EAM (force field) run on TiPdAu2 in Pmmn, (100) surface, 9.4 Å film finished: surface energy = 1.12 J/m2
r²SCAN+D3(BJ)-ATM run on Se5 Sn5 Te1 in No. 2, S substituting for Se (SSe) (site 1 of 3), substitution level 1/15 finished: substitution energy = -0.04 eV
PBEsol run on Fe2 Ir3 Zn1(1 0 1) surface in No. 123, film thickness 7.8 Å finished: work function = 4.61 eV
PBEsol run on BaSr3Bi2S in I4mm finished: energy of formation = -1.26 eV/atom